Relaxed structures from a DFT study of these cases:
- a Ga vacancy with added 2 H near the interface of pseudomorphic Al0.25Ga0.75N on GaN(0001)
- a Ga vacancy near the interface of pseudomorphic Al0.25Ga0.75N on GaN(0001)

They can include metastable forms and reference structures, such as a clean host or a free molecule. Learned potentials proposed many of the starting structures, and made any amorphous part.

A periodic cell (Al20Ga139H2N160, net moment 1 μB), relaxed in r2SCAN:
321
Lattice="12.7344 0 0 0 11.0283 0 0 0 25.7721" pbc="T T T"
N 3.181 1.837 0.669
N 6.365 1.838 0.715
N 9.549 1.837 0.669
N 12.732 1.839 0.713
N 1.587 4.593 0.714
N 4.774 4.593 0.715
N 7.955 4.593 0.714
N 11.142 4.593 0.714
N 3.181 7.353 0.715
N 6.365 7.351 0.669
N 9.548 7.353 0.714
N 12.732 7.351 0.668
N 1.591 10.107 0.714
N 4.771 10.107 0.715
N 7.959 10.107 0.714
N 11.139 10.107 0.713
Ga 1.594 0.921 1.339
Ga 4.767 0.921 1.34
Ga 7.962 0.921 1.34
Ga 11.135 0.921 1.339
Ga 3.181 3.669 1.34
Ga 9.549 3.669 1.339
Ga 1.584 6.435 1.34
Ga 4.778 6.435 1.34
Ga 7.951 6.435 1.34
Ga 11.145 6.435 1.34
Ga 6.365 9.183 1.34
Ga 12.732 9.183 1.339
Ga 6.364 3.675 1.351
Ga 12.732 3.675 1.351
Ga 3.181 9.189 1.351
Ga 9.549 9.189 1.351
N 1.592 0.92 3.294
N 4.771 0.92 3.294
N 7.959 0.92 3.294
N 11.139 0.92 3.294
N 3.182 3.674 3.294
N 6.365 3.676 3.302
N 9.549 3.674 3.294
N 12.732 3.676 3.301
N 1.588 6.434 3.294
N 4.775 6.434 3.295
N 7.955 6.434 3.294
N 11.143 6.434 3.294
N 3.182 9.19 3.302
N 6.365 9.188 3.295
N 9.549 9.19 3.302
N 12.732 9.188 3.294
Ga 3.182 1.838 3.936
Ga 6.365 1.837 3.932
Ga 9.549 1.838 3.935
Ga 12.733 1.837 3.932
Ga 1.591 4.596 3.932
Ga 4.773 4.596 3.932
Ga 7.958 4.596 3.932
Ga 11.14 4.596 3.932
Ga 3.182 7.351 3.932
Ga 6.366 7.352 3.936
Ga 9.549 7.351 3.932
Ga 12.733 7.352 3.936
Ga 1.589 10.11 3.932
Ga 4.775 10.11 3.932
Ga 7.957 10.11 3.933
Ga 11.142 10.11 3.932
N 0 1.839 5.886
N 3.183 1.839 5.888
N 6.366 1.839 5.886
N 9.55 1.84 5.887
N 1.591 4.596 5.886
N 4.774 4.596 5.886
N 7.959 4.597 5.886
N 11.142 4.597 5.886
N -0.001 7.354 5.888
N 3.183 7.353 5.886
N 6.367 7.354 5.888
N 9.55 7.353 5.886
N 1.591 10.111 5.886
N 4.775 10.111 5.886
N 7.958 10.111 5.887
N 11.142 10.111 5.887
Ga 1.591 0.92 6.525
Ga 4.775 0.921 6.524
Ga 7.958 0.921 6.523
Ga 11.142 0.921 6.524
Ga -0.001 3.677 6.524
Ga 3.183 3.678 6.524
Ga 6.367 3.677 6.523
Ga 9.55 3.678 6.523
Ga 1.592 6.434 6.523
Ga 4.774 6.434 6.524
Ga 7.959 6.434 6.524
Ga 11.142 6.434 6.524
Ga 0 9.192 6.523
Ga 3.183 9.192 6.523
Ga 6.366 9.192 6.524
Ga 9.55 9.192 6.524
N 1.592 0.921 8.478
N 4.776 0.922 8.477
N 7.959 0.923 8.476
N 11.143 0.923 8.477
N 0 3.678 8.479
N 3.183 3.678 8.476
N 6.367 3.678 8.478
N 9.55 3.679 8.476
N 1.592 6.435 8.476
N 4.775 6.435 8.477
N 7.96 6.436 8.477
N 11.143 6.435 8.477
N 0.001 9.193 8.477
N 3.184 9.193 8.479
N 6.367 9.193 8.477
N 9.552 9.193 8.48
Ga 0 1.839 9.116
Ga 3.184 1.84 9.114
Ga 6.367 1.84 9.117
Ga 9.55 1.842 9.115
Ga 1.593 4.598 9.116
Ga 4.774 4.596 9.114
Ga 7.96 4.598 9.115
Ga 11.141 4.597 9.114
Ga 0.002 7.355 9.111
Ga 3.184 7.354 9.113
Ga 6.368 7.354 9.112
Ga 9.551 7.354 9.115
Ga 1.591 10.112 9.116
Ga 4.776 10.114 9.114
Ga 7.958 10.115 9.112
Ga 11.145 10.114 9.114
N 0.002 1.839 11.071
N 3.184 1.84 11.066
N 6.368 1.84 11.071
N 9.551 1.844 11.066
N 1.595 4.599 11.071
N 4.773 4.596 11.066
N 7.962 4.6 11.067
N 11.141 4.598 11.068
N 0.005 7.357 11.063
N 3.184 7.354 11.068
N 6.369 7.355 11.065
N 9.554 7.354 11.071
N 1.592 10.113 11.072
N 4.777 10.116 11.069
N 7.958 10.119 11.066
N 11.149 10.117 11.068
Ga 1.594 0.923 11.71
Ga 4.776 0.925 11.713
Ga 7.961 0.928 11.713
Ga 11.14 0.927 11.711
Ga 0 3.679 11.699
Ga 3.185 3.676 11.711
Ga 6.37 3.682 11.705
Ga 9.548 3.681 11.717
Ga 1.593 6.436 11.709
Ga 4.775 6.433 11.699
Ga 7.96 6.433 11.708
Ga 11.151 6.434 11.7
Ga 0.002 9.192 11.709
Ga 3.186 9.193 11.699
Ga 6.369 9.196 11.7
Ga 9.553 9.2 11.689
N 0.001 3.679 13.646
N 6.368 3.686 13.643
N 3.188 9.191 13.648
N 9.555 9.206 13.635
N 1.623 0.938 13.67
N 4.746 0.94 13.672
N 7.99 0.946 13.673
N 11.111 0.945 13.67
N 3.183 3.641 13.671
N 9.55 3.65 13.668
N 4.804 6.447 13.655
N 1.565 6.452 13.669
N 7.938 6.46 13.67
N 11.185 6.453 13.658
N 0.002 9.158 13.669
N 6.371 9.164 13.658
Al 6.372 7.351 14.231
Ga 9.563 7.363 14.234
Ga 0.001 1.842 14.286
Al 3.184 1.839 14.274
Ga 6.368 1.853 14.294
Al 9.55 1.853 14.28
Ga 1.592 4.595 14.286
Ga 4.779 4.594 14.287
Ga 7.956 4.61 14.348
Ga 11.139 4.595 14.285
Al 0.007 7.354 14.268
Ga 3.19 7.351 14.284
Ga 1.596 10.11 14.286
Ga 4.78 10.112 14.285
Ga 7.96 10.118 14.281
Ga 11.146 10.119 14.283
N 6.192 7.451 16.104
N 3.179 1.833 16.169
N 9.56 1.839 16.174
N 0.003 1.872 16.244
N 7.917 4.523 16.24
N 1.557 4.573 16.245
N 4.796 4.568 16.245
N 11.175 4.576 16.243
N 0.007 7.354 16.165
N 3.177 7.382 16.244
N 9.635 7.44 16.194
N 1.626 10.089 16.244
N 4.743 10.092 16.245
N 7.992 10.101 16.243
N 11.118 10.095 16.242
N 6.353 1.868 16.25
H 8.812 6.88 16.427
Ga 1.596 0.92 16.848
Ga 7.964 0.944 16.844
Ga 11.137 0.93 16.847
Ga 3.18 3.663 16.848
Al 6.386 3.694 16.841
Ga 9.515 3.702 16.843
Al 12.73 3.672 16.843
Ga 1.584 6.429 16.847
Ga 11.177 6.418 16.846
Ga 0.003 9.184 16.846
Al 3.185 9.184 16.844
Al 9.553 9.226 16.848
Ga 4.766 0.927 16.85
Ga 4.766 6.405 16.862
Ga 6.38 9.212 16.868
H 7.88 6.318 17.879
N 6.357 3.668 18.746
N 12.73 3.673 18.737
N 3.181 9.185 18.737
N 9.546 9.189 18.735
N 1.621 0.934 18.807
N 4.735 0.933 18.809
N 7.989 0.937 18.807
N 11.109 0.933 18.807
N 3.178 3.634 18.808
N 9.551 3.633 18.813
N 1.553 6.447 18.805
N 4.8 6.445 18.813
N 11.172 6.449 18.8
N 12.732 9.148 18.805
N 6.365 9.153 18.816
N 7.911 6.439 18.895
Al 3.178 1.835 19.412
Ga 6.36 1.838 19.411
Al 9.551 1.835 19.408
Ga 12.732 1.842 19.412
Ga 7.947 4.546 19.43
Ga 1.581 4.587 19.412
Ga 4.776 4.582 19.418
Ga 11.143 4.585 19.412
Al 12.733 7.35 19.41
Ga 3.173 7.355 19.414
Al 6.333 7.363 19.428
Ga 9.566 7.365 19.412
Ga 1.595 10.103 19.411
Ga 4.76 10.107 19.415
Ga 7.963 10.11 19.418
Ga 11.138 10.106 19.412
N 3.179 1.835 21.301
N 9.548 1.834 21.3
N 12.729 7.349 21.298
N 6.361 7.35 21.308
N 6.363 1.871 21.372
N 12.731 1.873 21.37
N 1.554 4.573 21.37
N 4.803 4.572 21.375
N 7.921 4.568 21.382
N 11.172 4.574 21.37
N 3.178 7.387 21.371
N 9.545 7.386 21.365
N 1.621 10.087 21.369
N 4.738 10.086 21.372
N 7.989 10.087 21.373
N 11.106 10.086 21.369
Ga 1.594 0.92 21.974
Ga 4.764 0.92 21.976
Ga 7.962 0.921 21.976
Ga 11.133 0.919 21.974
Ga 3.178 3.665 21.976
Al 6.361 3.67 21.982
Ga 9.55 3.663 21.978
Al 12.73 3.673 21.975
Ga 1.58 6.433 21.975
Ga 4.774 6.432 21.98
Ga 7.947 6.431 21.98
Ga 11.145 6.433 21.975
Al 3.179 9.187 21.977
Ga 6.363 9.183 21.98
Al 9.547 9.187 21.976
Ga 12.731 9.18 21.974
N 1.623 0.937 23.93
N 4.737 0.936 23.932
N 7.991 0.937 23.932
N 11.104 0.936 23.93
N 3.179 3.633 23.932
N 9.548 3.633 23.933
N 6.362 3.673 23.872
N 12.731 3.674 23.867
N 1.553 6.451 23.93
N 4.806 6.451 23.934
N 7.921 6.451 23.932
N 11.173 6.452 23.93
N 6.364 9.148 23.933
N 12.731 9.147 23.93
N 3.18 9.188 23.868
N 9.547 9.187 23.867
Al 3.18 1.836 24.543
Ga 6.364 1.839 24.536
Al 9.548 1.835 24.544
Ga 12.731 1.84 24.534
Ga 1.584 4.59 24.535
Ga 4.775 4.59 24.537
Ga 7.952 4.589 24.535
Ga 11.144 4.591 24.535
Ga 3.179 7.354 24.535
Al 6.363 7.35 24.545
Ga 9.548 7.354 24.536
Al 12.731 7.35 24.543
Ga 1.592 10.105 24.534
Ga 4.767 10.105 24.536
Ga 7.96 10.105 24.535
Ga 11.136 10.105 24.534

A periodic cell (Al20Ga139H2N160, net moment 1 μB), relaxed in r2SCAN:
321
Lattice="12.7344 0 0 0 11.0283 0 0 0 25.7721" pbc="T T T"
N 0 1.842 0.714
N 3.183 1.84 0.669
N 6.367 1.843 0.714
N 9.551 1.841 0.669
N 1.59 4.597 0.714
N 4.777 4.596 0.715
N 7.957 4.597 0.715
N 11.144 4.596 0.714
N 0 7.355 0.669
N 3.184 7.357 0.715
N 6.367 7.355 0.67
N 9.551 7.357 0.715
N 1.593 10.111 0.714
N 4.773 10.111 0.715
N 7.96 10.111 0.715
N 11.141 10.111 0.714
Ga 1.597 0.924 1.339
Ga 4.77 0.924 1.34
Ga 7.964 0.925 1.34
Ga 11.137 0.925 1.339
Ga 3.183 3.672 1.34
Ga 9.551 3.672 1.34
Ga 1.586 6.438 1.34
Ga 4.78 6.439 1.34
Ga 7.954 6.439 1.34
Ga 11.148 6.438 1.339
Ga 0 9.187 1.34
Ga 6.367 9.187 1.34
Ga 0 3.678 1.351
Ga 6.367 3.679 1.352
Ga 3.183 9.193 1.352
Ga 9.551 9.193 1.351
N 1.593 0.921 3.294
N 4.772 0.921 3.295
N 7.96 0.921 3.295
N 11.14 0.921 3.294
N -0.001 3.677 3.302
N 3.183 3.675 3.295
N 6.366 3.677 3.302
N 9.55 3.675 3.295
N 1.589 6.435 3.295
N 4.776 6.435 3.295
N 7.956 6.435 3.295
N 11.144 6.435 3.294
N -0.001 9.189 3.294
N 3.182 9.191 3.302
N 6.366 9.189 3.295
N 9.55 9.191 3.302
Ga -0.001 1.838 3.932
Ga 3.182 1.839 3.936
Ga 6.366 1.838 3.932
Ga 9.55 1.839 3.936
Ga 1.591 4.596 3.932
Ga 4.773 4.596 3.933
Ga 7.959 4.596 3.932
Ga 11.141 4.596 3.932
Ga -0.001 7.353 3.936
Ga 3.182 7.352 3.932
Ga 6.366 7.353 3.936
Ga 9.55 7.352 3.932
Ga 1.59 10.111 3.933
Ga 4.775 10.111 3.932
Ga 7.957 10.111 3.932
Ga 11.143 10.111 3.932
N -0.001 1.837 5.887
N 3.182 1.837 5.888
N 6.365 1.837 5.886
N 9.55 1.838 5.888
N 1.59 4.595 5.886
N 4.773 4.595 5.887
N 7.958 4.595 5.886
N 11.141 4.595 5.886
N 3.182 7.351 5.887
N 6.365 7.352 5.888
N 9.549 7.351 5.886
N 12.733 7.352 5.888
N 1.59 10.109 5.887
N 4.774 10.109 5.887
N 7.957 10.109 5.886
N 11.142 10.109 5.886
Ga 1.589 0.918 6.525
Ga 4.774 0.918 6.523
Ga 7.957 0.918 6.522
Ga 11.142 0.918 6.524
Ga 3.181 3.676 6.524
Ga 6.366 3.675 6.523
Ga 9.55 3.676 6.524
Ga 12.733 3.675 6.524
Ga 1.59 6.432 6.524
Ga 4.773 6.433 6.524
Ga 7.958 6.432 6.523
Ga 11.141 6.433 6.524
Ga 3.181 9.19 6.524
Ga 6.365 9.19 6.524
Ga 9.55 9.19 6.523
Ga 12.733 9.19 6.525
N 1.589 0.916 8.479
N 4.772 0.917 8.476
N 7.957 0.917 8.475
N 11.141 0.916 8.477
N 3.18 3.674 8.477
N 6.365 3.674 8.479
N 9.549 3.674 8.477
N 12.732 3.674 8.48
N 1.588 6.431 8.478
N 4.772 6.432 8.477
N 7.957 6.431 8.477
N 11.14 6.432 8.476
N 3.18 9.189 8.479
N 6.364 9.189 8.477
N 9.549 9.188 8.478
N 12.732 9.188 8.478
Ga 3.18 1.836 9.114
Ga 6.365 1.833 9.113
Ga 9.549 1.835 9.111
Ga 12.732 1.835 9.117
Ga 1.59 4.594 9.116
Ga 4.771 4.593 9.111
Ga 7.958 4.594 9.114
Ga 11.14 4.595 9.115
Ga 3.179 7.35 9.114
Ga 9.549 7.349 9.115
Ga 6.365 7.35 9.111
Ga 12.731 7.35 9.116
Ga 1.587 10.107 9.118
Ga 4.773 10.108 9.113
Ga 7.957 10.108 9.113
Ga 11.141 10.107 9.117
N 3.18 1.835 11.066
N 6.364 1.829 11.067
N 9.55 1.831 11.062
N 12.732 1.832 11.072
N 1.591 4.594 11.072
N 4.768 4.592 11.065
N 7.959 4.591 11.07
N 11.14 4.595 11.068
N 3.178 7.347 11.069
N 6.364 7.349 11.065
N 9.548 7.346 11.067
N 12.73 7.349 11.067
N 1.586 10.107 11.073
N 4.772 10.108 11.068
N 7.957 10.109 11.066
N 11.142 10.105 11.071
Ga 1.589 0.916 11.712
Ga 4.77 0.916 11.709
Ga 7.959 0.916 11.708
Ga 11.139 0.913 11.712
Ga 3.179 3.671 11.709
Ga 6.361 3.669 11.688
Ga 9.554 3.667 11.7
Ga 12.731 3.673 11.7
Ga 1.584 6.432 11.712
Ga 4.771 6.43 11.699
Ga 7.959 6.432 11.707
Ga 11.138 6.432 11.718
Ga 3.18 9.187 11.7
Ga 6.366 9.191 11.699
Ga 9.548 9.184 11.705
Ga 12.729 9.184 11.715
N 6.357 3.666 13.634
N 12.732 3.672 13.647
N 3.182 9.186 13.649
N 9.543 9.184 13.643
N 1.62 0.932 13.672
N 4.741 0.932 13.669
N 7.988 0.935 13.669
N 11.111 0.93 13.67
N 3.18 3.637 13.67
N 9.556 3.63 13.658
N 1.556 6.448 13.672
N 4.799 6.444 13.657
N 7.925 6.439 13.67
N 11.166 6.446 13.668
N 12.729 9.149 13.674
N 6.367 9.159 13.655
Ga 7.958 4.58 14.234
Al 6.37 7.35 14.231
Al 3.18 1.834 14.273
Ga 6.364 1.831 14.282
Al 9.553 1.831 14.269
Ga 12.731 1.834 14.287
Ga 1.587 4.593 14.285
Ga 4.773 4.593 14.279
Ga 11.141 4.598 14.285
Ga 3.181 7.347 14.285
Ga 9.537 7.346 14.346
Al 12.723 7.346 14.281
Ga 1.587 10.103 14.289
Ga 4.776 10.103 14.285
Ga 7.962 10.104 14.286
Ga 11.132 10.098 14.295
N 6.194 7.454 16.104
N 3.182 1.837 16.168
N 9.554 1.836 16.166
N 0.003 1.878 16.245
N 6.366 1.872 16.242
N 7.927 4.481 16.194
N 1.561 4.576 16.244
N 4.801 4.572 16.242
N 11.177 4.577 16.243
N 0.004 7.346 16.175
N 3.18 7.384 16.245
N 9.594 7.424 16.239
N 1.623 10.088 16.246
N 4.742 10.099 16.244
N 7.993 10.102 16.244
N 11.114 10.104 16.25
H 8.003 5.474 16.425
Ga 1.595 0.919 16.847
Ga 4.766 0.926 16.848
Ga 7.97 0.924 16.847
Ga 11.141 0.921 16.847
Al 0 3.68 16.843
Ga 3.175 3.665 16.848
Al 6.341 3.661 16.849
Ga 9.582 3.654 16.846
Ga 11.103 6.451 16.845
Al 3.184 9.19 16.844
Al 9.547 9.165 16.841
Ga 12.726 9.178 16.844
Ga 1.575 6.434 16.85
Ga 4.764 6.414 16.869
Ga 6.385 9.212 16.862
H 8.022 6.56 17.88
N 0.001 3.68 18.737
N 6.366 3.682 18.735
N 3.186 9.193 18.737
N 9.553 9.203 18.745
N 1.626 0.941 18.806
N 4.743 0.945 18.806
N 7.993 0.945 18.807
N 11.112 0.947 18.807
N 3.185 3.641 18.807
N 9.553 3.643 18.801
N 1.561 6.453 18.809
N 4.807 6.453 18.816
N 11.18 6.454 18.814
N 0 9.155 18.807
N 6.369 9.163 18.813
N 7.931 6.472 18.896
Ga 0.002 1.85 19.411
Al 3.182 1.841 19.411
Ga 6.368 1.845 19.413
Al 9.554 1.841 19.411
Ga 1.586 4.594 19.413
Ga 4.779 4.592 19.42
Ga 7.957 4.576 19.413
Ga 11.152 4.6 19.413
Al 0.003 7.355 19.409
Ga 3.178 7.364 19.415
Al 6.342 7.377 19.428
Ga 9.589 7.387 19.431
Ga 1.596 10.109 19.409
Ga 4.766 10.115 19.413
Ga 7.971 10.114 19.418
Ga 11.141 10.115 19.41
N 3.185 1.842 21.3
N 9.551 1.844 21.3
N 0.002 7.356 21.3
N 6.366 7.359 21.308
N 0.002 1.881 21.369
N 6.368 1.882 21.369
N 1.56 4.58 21.371
N 4.809 4.58 21.374
N 7.926 4.583 21.366
N 11.176 4.58 21.371
N 3.185 7.394 21.372
N 9.556 7.398 21.383
N 1.626 10.094 21.369
N 4.743 10.096 21.371
N 7.993 10.097 21.375
N 11.112 10.097 21.371
Ga 1.599 0.926 21.974
Ga 4.769 0.928 21.976
Ga 7.967 0.929 21.976
Ga 11.138 0.928 21.974
Al 0.001 3.68 21.976
Ga 3.183 3.671 21.977
Al 6.368 3.681 21.977
Ga 9.553 3.674 21.976
Ga 1.586 6.441 21.976
Ga 4.78 6.441 21.98
Ga 7.955 6.444 21.98
Ga 11.154 6.441 21.979
Ga 0.001 9.187 21.974
Al 3.184 9.195 21.976
Ga 6.368 9.191 21.98
Al 9.554 9.199 21.981
N 1.627 0.943 23.93
N 4.741 0.943 23.931
N 7.994 0.944 23.932
N 11.108 0.944 23.93
N 3.184 3.639 23.932
N 9.55 3.64 23.931
N 0 3.68 23.868
N 6.368 3.681 23.868
N 1.558 6.457 23.931
N 4.81 6.457 23.934
N 7.925 6.457 23.933
N 11.179 6.457 23.934
N 0.001 9.154 23.931
N 3.184 9.194 23.868
N 6.367 9.154 23.934
N 9.551 9.196 23.872
Ga 0.001 1.846 24.534
Al 3.184 1.841 24.543
Ga 6.368 1.846 24.535
Al 9.552 1.842 24.543
Ga 1.588 4.596 24.535
Ga 4.779 4.596 24.536
Ga 7.956 4.596 24.537
Ga 11.147 4.596 24.535
Al 0.001 7.356 24.544
Ga 3.183 7.361 24.536
Al 6.367 7.356 24.545
Ga 9.553 7.361 24.535
Ga 1.596 10.111 24.534
Ga 4.771 10.111 24.536
Ga 7.963 10.112 24.537
Ga 11.14 10.112 24.535

A periodic cell (Al20Ga139H2N160, charge +1, net moment 2 μB), relaxed in r2SCAN:
321
Lattice="12.7344 0 0 0 11.0283 0 0 0 25.7721" pbc="T T T"
N -0.001 1.84 0.716
N 3.183 1.838 0.67
N 6.367 1.84 0.717
N 9.55 1.838 0.671
N 1.589 4.594 0.716
N 4.776 4.594 0.716
N 7.957 4.595 0.716
N 11.143 4.594 0.717
N -0.001 7.352 0.671
N 3.183 7.354 0.716
N 6.367 7.352 0.67
N 9.55 7.354 0.716
N 1.593 10.108 0.715
N 4.773 10.108 0.716
N 7.96 10.108 0.717
N 11.14 10.108 0.716
Ga 1.596 0.922 1.343
Ga 4.769 0.922 1.343
Ga 7.963 0.922 1.344
Ga 11.137 0.922 1.344
Ga 3.182 3.67 1.343
Ga 9.55 3.67 1.344
Ga 1.586 6.436 1.343
Ga 4.78 6.436 1.343
Ga 7.953 6.436 1.344
Ga 11.147 6.436 1.344
Ga -0.001 9.184 1.343
Ga 6.366 9.184 1.344
Ga -0.001 3.676 1.355
Ga 6.366 3.676 1.355
Ga 3.183 9.19 1.355
Ga 9.55 9.19 1.355
N 1.592 0.92 3.296
N 4.772 0.92 3.297
N 7.96 0.92 3.297
N 11.139 0.92 3.297
N 3.182 3.674 3.297
N 6.366 3.676 3.304
N 9.549 3.674 3.297
N 12.733 3.676 3.304
N 1.589 6.435 3.297
N 4.776 6.434 3.297
N 7.956 6.434 3.297
N 11.143 6.434 3.297
N 3.182 9.19 3.304
N 6.366 9.188 3.297
N 9.55 9.19 3.304
N 12.733 9.188 3.297
Ga -0.001 1.837 3.934
Ga 3.182 1.838 3.936
Ga 6.366 1.837 3.933
Ga 9.55 1.838 3.937
Ga 1.591 4.596 3.933
Ga 4.773 4.596 3.934
Ga 7.959 4.596 3.934
Ga 11.14 4.596 3.934
Ga 3.182 7.351 3.933
Ga 6.366 7.352 3.938
Ga 9.55 7.351 3.934
Ga 12.733 7.353 3.937
Ga 1.59 10.11 3.933
Ga 4.775 10.11 3.933
Ga 7.957 10.11 3.934
Ga 11.142 10.11 3.934
N 3.182 1.838 5.89
N 6.366 1.838 5.888
N 9.55 1.839 5.891
N 12.733 1.838 5.888
N 1.59 4.596 5.888
N 4.774 4.596 5.889
N 7.958 4.596 5.89
N 11.141 4.596 5.89
N 3.182 7.352 5.889
N 6.366 7.352 5.892
N 9.549 7.352 5.89
N 12.732 7.353 5.891
N 1.59 10.11 5.888
N 4.774 10.11 5.888
N 7.957 10.11 5.889
N 11.142 10.11 5.889
Ga 1.59 0.919 6.522
Ga 4.774 0.92 6.521
Ga 7.957 0.92 6.521
Ga 11.142 0.919 6.522
Ga 3.181 3.676 6.521
Ga 6.366 3.676 6.522
Ga 9.549 3.677 6.523
Ga 12.733 3.676 6.522
Ga 1.59 6.433 6.522
Ga 4.773 6.433 6.522
Ga 7.958 6.433 6.524
Ga 11.141 6.434 6.523
Ga 3.182 9.191 6.521
Ga 6.366 9.191 6.523
Ga 9.55 9.191 6.523
Ga 12.733 9.191 6.522
N 1.589 0.919 8.478
N 4.773 0.92 8.478
N 7.957 0.92 8.478
N 11.141 0.92 8.479
N 3.18 3.676 8.477
N 6.366 3.676 8.482
N 9.549 3.677 8.481
N 12.732 3.677 8.481
N 1.589 6.433 8.478
N 4.773 6.434 8.48
N 7.957 6.434 8.482
N 11.14 6.434 8.481
N 3.181 9.191 8.479
N 6.365 9.191 8.48
N 9.55 9.19 8.482
N 12.733 9.191 8.479
Ga 3.181 1.838 9.108
Ga 6.365 1.836 9.11
Ga 9.55 1.838 9.108
Ga 12.733 1.838 9.111
Ga 1.591 4.596 9.111
Ga 4.771 4.594 9.107
Ga 7.958 4.596 9.112
Ga 11.14 4.596 9.111
Ga -0.001 7.353 9.108
Ga 3.18 7.352 9.108
Ga 6.365 7.353 9.108
Ga 9.55 7.352 9.112
Ga 1.589 10.111 9.111
Ga 4.773 10.111 9.107
Ga 7.957 10.112 9.107
Ga 11.143 10.111 9.11
N -0.001 1.837 11.07
N 3.181 1.838 11.065
N 6.365 1.834 11.07
N 9.55 1.839 11.066
N 1.592 4.597 11.07
N 4.769 4.593 11.067
N 7.958 4.597 11.077
N 11.139 4.597 11.072
N 3.179 7.351 11.067
N 6.365 7.353 11.07
N 9.549 7.351 11.077
N 12.733 7.354 11.065
N 1.588 10.111 11.07
N 4.773 10.112 11.067
N 7.957 10.114 11.067
N 11.145 10.113 11.07
Ga 1.591 0.92 11.704
Ga 4.769 0.92 11.701
Ga 7.959 0.923 11.702
Ga 11.141 0.922 11.703
Ga -0.001 3.676 11.693
Ga 3.179 3.673 11.703
Ga 6.36 3.673 11.687
Ga 9.552 3.673 11.7
Ga 1.587 6.434 11.702
Ga 4.767 6.43 11.689
Ga 7.956 6.435 11.696
Ga 11.146 6.434 11.7
Ga 0 9.19 11.703
Ga 3.181 9.191 11.691
Ga 6.365 9.198 11.689
Ga 9.551 9.197 11.688
N 6.361 3.673 13.641
N 12.731 3.678 13.645
N 3.183 9.188 13.644
N 9.552 9.197 13.641
N 1.62 0.936 13.668
N 4.74 0.936 13.666
N 7.989 0.939 13.668
N 11.111 0.94 13.667
N 3.179 3.639 13.668
N 9.549 3.641 13.668
N 4.797 6.444 13.653
N 1.559 6.45 13.667
N 7.929 6.451 13.688
N 11.173 6.453 13.668
N 0 9.155 13.668
N 6.368 9.164 13.653
Ga 7.953 4.587 14.248
Al 6.356 7.357 14.205
Ga 9.555 7.361 14.248
Ga 0.001 1.84 14.279
Al 3.179 1.837 14.266
Ga 6.362 1.832 14.275
Al 9.551 1.837 14.266
Ga 1.589 4.595 14.278
Ga 4.769 4.592 14.275
Ga 11.142 4.596 14.277
Al 0.002 7.355 14.265
Ga 3.18 7.351 14.274
Ga 1.592 10.11 14.28
Ga 4.773 10.11 14.273
Ga 7.959 10.113 14.275
Ga 11.148 10.115 14.276
N 6.174 7.462 16.094
N 3.18 1.835 16.164
N 9.552 1.837 16.165
N 0.003 1.878 16.239
N 6.359 1.857 16.238
N 7.91 4.472 16.218
N 1.557 4.578 16.239
N 4.798 4.568 16.24
N 11.17 4.58 16.241
N 0.003 7.356 16.164
N 3.177 7.384 16.237
N 9.635 7.455 16.218
N 1.627 10.091 16.24
N 4.742 10.091 16.237
N 7.996 10.099 16.24
N 11.126 10.106 16.237
H 7.872 5.429 16.568
H 8.788 7.008 16.568
Ga 1.596 0.92 16.846
Ga 4.758 0.92 16.848
Ga 7.965 0.931 16.849
Ga 11.147 0.93 16.846
Al 0.003 3.675 16.842
Ga 3.168 3.661 16.848
Ga 1.581 6.432 16.847
Ga 0.007 9.188 16.847
Al 3.183 9.187 16.842
Al 6.32 3.634 16.854
Ga 9.579 3.648 16.858
Ga 4.745 6.403 16.868
Ga 11.184 6.425 16.857
Ga 6.378 9.229 16.869
Al 9.569 9.25 16.854
N 6.359 3.669 18.736
N 12.731 3.678 18.733
N 3.184 9.188 18.733
N 9.554 9.2 18.736
N 1.623 0.938 18.802
N 4.738 0.938 18.802
N 7.991 0.938 18.805
N 11.111 0.94 18.802
N 3.181 3.638 18.803
N 9.554 3.633 18.804
N 4.799 6.447 18.808
N 1.557 6.45 18.802
N 11.182 6.452 18.804
N 0.001 9.152 18.803
N 6.366 9.162 18.808
N 7.931 6.449 19.03
Ga 0.002 1.847 19.415
Al 3.179 1.838 19.413
Ga 6.362 1.833 19.42
Al 9.554 1.83 19.416
Ga 7.952 4.541 19.425
Ga 1.584 4.591 19.416
Ga 4.774 4.585 19.424
Ga 11.152 4.59 19.421
Al 0.008 7.356 19.415
Ga 3.171 7.361 19.418
Al 6.318 7.38 19.422
Ga 9.594 7.385 19.425
Ga 1.598 10.108 19.414
Ga 4.758 10.113 19.418
Ga 7.967 10.111 19.425
Ga 11.148 10.115 19.419
N 3.183 1.837 21.298
N 9.551 1.837 21.299
N 0.001 7.352 21.299
N 6.362 7.355 21.305
N 0 1.877 21.368
N 6.365 1.873 21.37
N 1.558 4.576 21.368
N 4.806 4.574 21.372
N 7.925 4.569 21.377
N 11.175 4.576 21.37
N 3.183 7.389 21.369
N 9.557 7.394 21.377
N 1.625 10.09 21.367
N 4.742 10.09 21.369
N 7.993 10.092 21.373
N 11.111 10.092 21.369
Ga 1.598 0.922 21.979
Ga 4.765 0.923 21.982
Ga 7.966 0.926 21.984
Ga 11.139 0.924 21.981
Al 0.001 3.675 21.98
Ga 3.179 3.665 21.981
Al 6.36 3.67 21.985
Ga 9.557 3.663 21.986
Ga 1.584 6.436 21.982
Ga 4.774 6.432 21.985
Ga 7.952 6.437 21.98
Ga 11.157 6.434 21.986
Ga 0.002 9.183 21.981
Al 3.182 9.19 21.981
Ga 6.367 9.191 21.985
Al 9.553 9.198 21.985
N 1.626 0.939 23.93
N 4.74 0.939 23.932
N 7.993 0.939 23.933
N 11.107 0.939 23.932
N 3.182 3.636 23.932
N 9.55 3.636 23.933
N -0.001 3.676 23.868
N 6.366 3.675 23.87
N 1.556 6.453 23.932
N 4.809 6.453 23.932
N 7.924 6.453 23.929
N 11.177 6.453 23.933
N 0 9.15 23.931
N 3.183 9.19 23.868
N 6.367 9.15 23.933
N 9.551 9.191 23.87
Ga 0 1.843 24.54
Al 3.182 1.838 24.548
Ga 6.366 1.841 24.542
Al 9.551 1.837 24.549
Ga 1.587 4.593 24.54
Ga 4.777 4.592 24.541
Ga 7.954 4.592 24.541
Ga 11.147 4.592 24.542
Al 0.001 7.353 24.549
Ga 3.182 7.357 24.541
Al 6.367 7.352 24.548
Ga 9.55 7.357 24.541
Ga 1.595 10.107 24.539
Ga 4.769 10.107 24.541
Ga 7.963 10.107 24.542
Ga 11.14 10.107 24.541
